Relaxed structures from a DFT study of the reaction SnCl2(g) + H* → SnHCl2* (insertion in a surface bond) at a surface Sn atom next to Ge on H-covered Ge(001)-2×1

They can include metastable forms and reference structures, such as a clean host or a free molecule. Learned potentials proposed many of the starting structures, and made any amorphous part.

A slab (Cl2Ge111H48Sn2), relaxed in r2SCAN+rVV10 with the first 64 atoms held:
163
Lattice="16.001 0 0 0 16.001 0 0 0 27.5" pbc="T T F"
H 2 0.829 6
H 6 0.829 6
H 10.001 0.829 6
H 14.001 0.829 6
H 2 3.171 6
H 6 3.171 6
H 10.001 3.171 6
H 14.001 3.171 6
H 2 4.829 6
H 6 4.829 6
H 10.001 4.829 6
H 14.001 4.829 6
H 2 7.171 6
H 6 7.171 6
H 10.001 7.171 6
H 14.001 7.171 6
H 2 8.83 6
H 6 8.83 6
H 10.001 8.83 6
H 14.001 8.83 6
H 2 11.172 6
H 6 11.172 6
H 10.001 11.172 6
H 14.001 11.172 6
H 2 12.83 6
H 6 12.83 6
H 10.001 12.83 6
H 14.001 12.83 6
H 2 15.172 6
H 6 15.172 6
H 10.001 15.172 6
H 14.001 15.172 6
Ge 2 2 7
Ge 6 2 7
Ge 10.001 2 7
Ge 14.001 2 7
Ge 2 6 7
Ge 6 6 7
Ge 10.001 6 7
Ge 14.001 6 7
Ge 2 10.001 7
Ge 6 10.001 7
Ge 10.001 10.001 7
Ge 14.001 10.001 7
Ge 2 14.001 7
Ge 6 14.001 7
Ge 10.001 14.001 7
Ge 14.001 14.001 7
Ge 0 2 8.414
Ge 4 2 8.414
Ge 8.001 2 8.414
Ge 12.001 2 8.414
Ge 0 6 8.414
Ge 4 6 8.414
Ge 8.001 6 8.414
Ge 12.001 6 8.414
Ge 0 10.001 8.414
Ge 4 10.001 8.414
Ge 8.001 10.001 8.414
Ge 12.001 10.001 8.414
Ge 0 14.001 8.414
Ge 4 14.001 8.414
Ge 8.001 14.001 8.414
Ge 12.001 14.001 8.414
Ge 4.033 0 9.822
Ge 7.967 0 9.823
Ge 12.036 0 9.817
Ge 15.974 0 9.819
Ge 4.03 3.999 9.821
Ge 7.968 4.003 9.828
Ge 12.029 4 9.82
Ge 15.977 3.998 9.815
Ge 4.033 8 9.83
Ge 7.964 8.001 9.83
Ge 12.025 8 9.829
Ge 15.973 8.001 9.821
Ge 4.03 12.002 9.821
Ge 7.968 11.998 9.829
Ge 12.029 12.001 9.82
Ge 15.977 12.003 9.815
Ge 2.002 0 11.148
Ge 10.005 0 11.139
Ge 2.001 4.001 11.15
Ge 2.002 11.999 11.15
Ge 10.001 4.007 11.157
Ge 2 8.001 11.155
Ge 9.99 8 11.166
Ge 10.001 11.994 11.158
Ge 5.999 0 11.324
Ge 14.005 0 11.309
Ge 5.993 4 11.324
Ge 14.006 3.988 11.297
Ge 6.001 8 11.342
Ge 14.001 8 11.313
Ge 5.992 12.001 11.324
Ge 14.007 12.013 11.297
Ge 2.002 2 12.51
Ge 10.005 1.996 12.506
Ge 2.005 5.998 12.516
Ge 9.992 6.004 12.542
Ge 2.005 10.003 12.517
Ge 9.992 9.996 12.543
Ge 2.002 14.001 12.51
Ge 10.005 14.005 12.506
Ge 14.014 5.98 12.747
Ge 14.015 10.021 12.747
Ge 5.996 2 12.789
Ge 14.008 1.996 12.768
Ge 5.967 5.99 12.802
Ge 5.967 10.011 12.802
Ge 5.996 14.001 12.789
Ge 14.008 14.005 12.768
Ge 0.116 1.998 14.064
Ge 3.875 2.004 14.078
Ge 8.125 1.977 14.065
Ge 11.894 1.993 14.057
Ge 8.079 5.891 14.093
Ge 0.106 5.991 14.051
Ge 3.86 6.004 14.111
Ge 11.923 5.976 14.053
Ge 0.106 10.01 14.052
Ge 3.861 9.997 14.112
Ge 11.923 10.024 14.053
Ge 8.079 10.11 14.093
Ge 0.116 14.002 14.064
Ge 3.876 13.997 14.079
Ge 8.125 14.024 14.065
Ge 11.894 14.008 14.057
Ge 0.747 0 15.327
Ge 3.242 0 15.333
Ge 8.767 0 15.332
Ge 11.261 0 15.327
Ge 0.736 3.998 15.325
Ge 11.272 3.986 15.327
Ge 0.703 8 15.302
Ge 11.498 8 15.345
Ge 0.736 12.002 15.326
Ge 11.272 12.014 15.327
Ge 8.779 3.935 15.353
Ge 3.23 3.993 15.351
Ge 3.188 8 15.357
Sn 8.844 8.001 15.415
Ge 3.23 12.007 15.351
Ge 8.779 12.066 15.353
H 0.143 8 16.736
H 0.205 -0.001 16.767
H 3.772 0 16.777
H 8.229 0 16.773
H 11.804 0 16.766
H 8.257 3.937 16.796
H 0.182 3.998 16.761
H 3.742 3.971 16.797
H 11.816 3.986 16.767
H 3.625 8 16.82
H 12.122 8.001 16.75
H 0.182 12.001 16.761
H 3.742 12.032 16.798
H 11.816 12.016 16.767
H 8.256 12.062 16.796
Cl 5.955 6.165 17.191
H 8.452 8 17.196
Cl 5.955 9.833 17.192
Sn 6.894 7.998 18.474

A slab (Cl2Ge111H48Sn2), relaxed in r2SCAN+rVV10 with the first 64 atoms held:
163
Lattice="16.001 0 0 0 16.001 0 0 0 27.5" pbc="T T F"
H 2 0.829 6
H 6 0.829 6
H 10.001 0.829 6
H 14.001 0.829 6
H 2 3.171 6
H 6 3.171 6
H 10.001 3.171 6
H 14.001 3.171 6
H 2 4.829 6
H 6 4.829 6
H 10.001 4.829 6
H 14.001 4.829 6
H 2 7.171 6
H 6 7.171 6
H 10.001 7.171 6
H 14.001 7.171 6
H 2 8.83 6
H 6 8.83 6
H 10.001 8.83 6
H 14.001 8.83 6
H 2 11.172 6
H 6 11.172 6
H 10.001 11.172 6
H 14.001 11.172 6
H 2 12.83 6
H 6 12.83 6
H 10.001 12.83 6
H 14.001 12.83 6
H 2 15.172 6
H 6 15.172 6
H 10.001 15.172 6
H 14.001 15.172 6
Ge 2 2 7
Ge 6 2 7
Ge 10.001 2 7
Ge 14.001 2 7
Ge 2 6 7
Ge 6 6 7
Ge 10.001 6 7
Ge 14.001 6 7
Ge 2 10.001 7
Ge 6 10.001 7
Ge 10.001 10.001 7
Ge 14.001 10.001 7
Ge 2 14.001 7
Ge 6 14.001 7
Ge 10.001 14.001 7
Ge 14.001 14.001 7
Ge 0 2 8.414
Ge 4 2 8.414
Ge 8.001 2 8.414
Ge 12.001 2 8.414
Ge 0 6 8.414
Ge 4 6 8.414
Ge 8.001 6 8.414
Ge 12.001 6 8.414
Ge 0 10.001 8.414
Ge 4 10.001 8.414
Ge 8.001 10.001 8.414
Ge 12.001 10.001 8.414
Ge 0 14.001 8.414
Ge 4 14.001 8.414
Ge 8.001 14.001 8.414
Ge 12.001 14.001 8.414
Ge 4.03 -0.001 9.82
Ge 7.968 0 9.821
Ge 15.972 0 9.82
Ge 4.028 3.999 9.821
Ge 7.972 4.004 9.829
Ge 12.029 4.003 9.826
Ge 15.972 4 9.822
Ge 4.032 7.998 9.828
Ge 7.968 7.999 9.828
Ge 12.025 7.998 9.832
Ge 15.968 7.999 9.825
Ge 4.025 12.004 9.815
Ge 7.972 12 9.823
Ge 12.035 12.001 9.819
Ge 15.973 12.003 9.818
Ge 12.039 15.999 9.816
Ge 2.001 0.001 11.148
Ge 1.999 12.002 11.148
Ge 10.007 11.998 11.149
Ge 10.008 15.999 11.133
Ge 2 4.002 11.153
Ge 10.002 4.013 11.166
Ge 1.999 7.996 11.153
Ge 9.991 7.989 11.171
Ge 5.997 0.002 11.315
Ge 14.005 0 11.315
Ge 5.994 3.996 11.318
Ge 14.003 3.997 11.315
Ge 6.003 7.991 11.333
Ge 13.998 7.997 11.325
Ge 5.99 12.013 11.304
Ge 14.006 12.007 11.31
Ge 2.002 2 12.512
Ge 10.012 1.992 12.496
Ge 2.004 5.999 12.523
Ge 1.996 10.001 12.509
Ge 10.008 9.998 12.523
Ge 2.001 14.002 12.51
Ge 10.005 14.005 12.503
Ge 9.984 6.004 12.57
Ge 5.997 1.996 12.779
Ge 14.004 1.996 12.776
Ge 5.977 5.982 12.798
Ge 14.002 5.989 12.783
Ge 5.969 10.019 12.759
Ge 14.01 10.012 12.768
Ge 5.997 14.005 12.778
Ge 14.005 14.002 12.777
Ge 8.128 1.976 14.04
Ge 8.078 10.111 14.03
Ge 0.117 2 14.067
Ge 3.881 2.003 14.075
Ge 11.889 1.999 14.062
Ge 8.067 5.878 14.123
Ge 0.115 5.997 14.072
Ge 3.873 5.995 14.104
Ge 11.901 5.981 14.101
Ge 0.116 10.003 14.068
Ge 3.871 10 14.074
Ge 11.909 10.012 14.072
Ge 0.119 14.003 14.069
Ge 3.881 14.003 14.072
Ge 8.121 14.029 14.058
Ge 11.887 14.007 14.063
Ge 0.751 0.001 15.33
Ge 3.247 0.001 15.332
Ge 8.759 0.007 15.322
Ge 11.252 0.003 15.326
Ge 0.745 3.996 15.334
Ge 0.744 8.002 15.328
Ge 3.24 8.005 15.346
Ge 0.749 12.002 15.33
Ge 3.244 12.003 15.332
Ge 11.255 12.011 15.329
Ge 8.76 12.054 15.322
Ge 8.763 3.906 15.369
Ge 3.238 3.99 15.354
Ge 11.254 3.975 15.358
Sn 8.782 8.026 15.419
Ge 11.444 8.009 15.394
H 0.213 -0.001 16.771
H 8.212 0.01 16.759
H 11.79 0.001 16.768
H 8.205 3.824 16.786
H 11.812 3.946 16.788
H 0.196 3.991 16.771
H 3.756 3.97 16.797
H 0.201 8.008 16.767
H 3.756 8.033 16.791
H 12.063 8.032 16.798
H 0.211 12.001 16.772
H 3.78 12.001 16.774
H 8.21 12.016 16.759
H 11.779 12.015 16.776
H 3.781 15.999 16.775
H 8.122 8.296 17.093
Cl 6.105 5.913 17.354
Cl 9.649 5.932 18.338
Sn 7.624 7.211 18.733

A slab (Cl2Ge111H48Sn2), relaxed in r2SCAN+rVV10 with the first 64 atoms held:
163
Lattice="16.001 0 0 0 16.001 0 0 0 27.5" pbc="T T F"
H 2 0.829 6
H 6 0.829 6
H 10.001 0.829 6
H 14.001 0.829 6
H 2 3.171 6
H 6 3.171 6
H 10.001 3.171 6
H 14.001 3.171 6
H 2 4.829 6
H 6 4.829 6
H 10.001 4.829 6
H 14.001 4.829 6
H 2 7.171 6
H 6 7.171 6
H 10.001 7.171 6
H 14.001 7.171 6
H 2 8.83 6
H 6 8.83 6
H 10.001 8.83 6
H 14.001 8.83 6
H 2 11.172 6
H 6 11.172 6
H 10.001 11.172 6
H 14.001 11.172 6
H 2 12.83 6
H 6 12.83 6
H 10.001 12.83 6
H 14.001 12.83 6
H 2 15.172 6
H 6 15.172 6
H 10.001 15.172 6
H 14.001 15.172 6
Ge 2 2 7
Ge 6 2 7
Ge 10.001 2 7
Ge 14.001 2 7
Ge 2 6 7
Ge 6 6 7
Ge 10.001 6 7
Ge 14.001 6 7
Ge 2 10.001 7
Ge 6 10.001 7
Ge 10.001 10.001 7
Ge 14.001 10.001 7
Ge 2 14.001 7
Ge 6 14.001 7
Ge 10.001 14.001 7
Ge 14.001 14.001 7
Ge 0 2 8.414
Ge 4 2 8.414
Ge 8.001 2 8.414
Ge 12.001 2 8.414
Ge 0 6 8.414
Ge 4 6 8.414
Ge 8.001 6 8.414
Ge 12.001 6 8.414
Ge 0 10.001 8.414
Ge 4 10.001 8.414
Ge 8.001 10.001 8.414
Ge 12.001 10.001 8.414
Ge 0 14.001 8.414
Ge 4 14.001 8.414
Ge 8.001 14.001 8.414
Ge 12.001 14.001 8.414
Ge 4.032 0 9.821
Ge 7.97 0 9.821
Ge 12.036 0 9.819
Ge 15.971 0 9.822
Ge 4.027 3.997 9.817
Ge 7.973 4.002 9.825
Ge 12.032 4.001 9.823
Ge 15.971 3.999 9.819
Ge 4.032 8 9.826
Ge 7.971 8.001 9.827
Ge 12.026 8 9.832
Ge 15.965 8.001 9.824
Ge 4.027 12.003 9.817
Ge 7.973 11.999 9.825
Ge 12.032 12 9.823
Ge 15.971 12.002 9.819
Ge 2.001 0 11.149
Ge 10.005 0 11.14
Ge 1.999 3.998 11.148
Ge 1.998 8 11.149
Ge 1.999 12.002 11.148
Ge 10.005 4.006 11.158
Ge 9.993 8 11.171
Ge 10.004 11.994 11.158
Ge 5.999 0 11.318
Ge 14.003 0 11.318
Ge 5.994 3.988 11.308
Ge 14.005 3.995 11.314
Ge 6.005 8.001 11.327
Ge 13.998 8 11.327
Ge 5.994 12.013 11.308
Ge 14.005 12.006 11.314
Ge 2.001 1.999 12.512
Ge 10.006 1.996 12.506
Ge 1.995 5.999 12.51
Ge 10.003 6.001 12.544
Ge 1.995 10.002 12.511
Ge 10.003 10 12.545
Ge 2.001 14.001 12.512
Ge 10.006 14.005 12.506
Ge 6.002 1.996 12.782
Ge 14.001 1.998 12.78
Ge 5.98 5.981 12.769
Ge 14.003 5.988 12.778
Ge 5.98 10.02 12.769
Ge 14.003 10.012 12.778
Ge 6.002 14.004 12.782
Ge 14.001 14.002 12.78
Ge 0.118 1.999 14.07
Ge 3.883 1.998 14.072
Ge 8.125 1.979 14.062
Ge 11.885 2.001 14.068
Ge 8.079 5.888 14.069
Ge 0.116 5.997 14.072
Ge 3.874 5.995 14.071
Ge 11.903 5.988 14.093
Ge 0.116 10.004 14.072
Ge 3.874 10.006 14.071
Ge 11.903 10.013 14.093
Ge 8.078 10.113 14.07
Ge 0.118 14.002 14.07
Ge 3.883 14.002 14.072
Ge 8.125 14.023 14.062
Ge 11.885 14 14.068
Ge 0.752 0 15.332
Ge 3.247 0 15.333
Ge 8.761 0 15.329
Ge 11.255 0 15.329
Ge 0.749 3.998 15.334
Ge 3.244 3.996 15.334
Ge 0.749 8 15.33
Ge 3.247 8 15.327
Ge 0.749 12.003 15.334
Ge 3.244 12.004 15.335
Ge 8.763 3.938 15.354
Ge 11.258 3.986 15.356
Sn 8.783 8.001 15.424
Ge 11.449 8 15.404
Ge 11.258 12.014 15.356
Ge 8.763 12.063 15.354
H 0.215 -0.001 16.774
H 3.784 0 16.775
H 8.217 0 16.767
H 11.792 0 16.77
H 8.196 3.944 16.78
H 0.213 3.997 16.775
H 3.784 4.002 16.775
H 11.802 3.959 16.79
H 0.218 8 16.773
H 3.789 8.001 16.768
H 12.098 8 16.786
H 0.213 12.002 16.775
H 3.784 12 16.776
H 11.802 12.043 16.79
H 8.196 12.056 16.78
H 8.012 7.999 17.068
Cl 10.131 6.172 18.454
Cl 10.131 9.829 18.452
Sn 8.644 8.001 19.015
